Simulation summary

Q: What does HSE06+D3(BJ) give for PI₅ (space group #129) (at a pressure of 2 GPa)?
A: The calculated bandgap is 0.0 eV.

Q: What does revTPSS give for Ti₂MgHfSb₂ (space group #107) (remark: doubtful: the average over energy may be far from the value at the Fermi level itself, and can even change the other way)?
A: The mean density of states in a window of roughly ±0.2 eV centred on EF is 0.878 states/eV per atom.

Task: estimate the rev-vdW-DF2 result for GeI₃ (space group #148).
Answer: average volume per atom 42 Å3/atom

Q: What does HSE06+D3 give for CF₄ phase II (at a pressure of 2 GPa)?
A: The longest center-to-vertex distance in the C coordination polyhedron is 1.324 Å and the ΔV/V is -15.47 %.